Q: What does DD-PBE0 on HSE06 geometries give for the (V_Ga + Si_Ga) complex in GaP (charge +1, spin 3/2, about Cs symmetry, nucleus: P with 4 Ga at 2.36 to 2.37 Å, 3.79 Å from the atom with the most spin, mean of 2 alike) (remark: the ground state is unsure)?
A: The Voronoi spin population of the atom is 0.051 electrons.

Task: estimate the rev-vdW-DF2 result for the band of the Mo-Cl stretch of Cl bonded to Mo (mixed with the skeletal bend at Mo bonded to Cl and three O; one mode per cell) at the reacting site after the step O-SiMe3* + MoO2Cl2 → O-MoO2Cl* + SiMe3Cl (earlier: SiMe3(NMe2) binds at O-H and loses NMe2 as HNMe2) on α-cristobalite SiO2(101) surface with 4.9 single silanol groups per nm² (1.6 nm² cell) (remark: not checked against measurements; the product may have lower forms; less sure, as it couples to atoms that were held).
Answer: infrared band strength per cell for out-of-plane polarisation 22 km/mol